Computed values

Formula	System	Functional	Result
gaseous WF6⁺	doublet, cation of: tungsten hexafluoride	ωB97X-D3(BJ)	shortest centre–ligand W–F bond distance 1.767 Å; longest center-to-ligand W–F distance 2.469 Å; min ∠F-W-F 73 °; largest ∠F–W–F 180 °
gaseous WF3(OH)⁻	doublet, anion of: trifluoro(hydroxo)tungsten	ωB97X-D3(BJ)	shortest centre–ligand W–F bond distance 1.886 Å; longest center-to-ligand W–F distance 1.964 Å; R_W–O 1.906 Å; min ∠F-W-F 90 °; largest ∠F–W–F 179 °; min ∠F-W-O 86 °
gaseous WF5(NHtBu)⁻	doublet, anion of: (tert-butylamido)pentafluorotungsten	ωB97X-D3(BJ)	shortest centre–ligand W–F bond distance 1.888 Å; longest center-to-ligand W–F distance 1.964 Å; R_W–N 1.956 Å; min ∠F-W-F 86 °; largest ∠F–W–F 179 °; min ∠F-W-N 86 °
gaseous WF5(SH)	-	PBE0-D3(BJ)	min. d(W-F) (central atom–ligand) 1.828 Å; maximum centre–ligand W–F bond distance 1.859 Å; W-S bond distance, center to ligand 2.353 Å; q_IAO of the central W 2.25 e; Q_Bader of the central W 3.32 e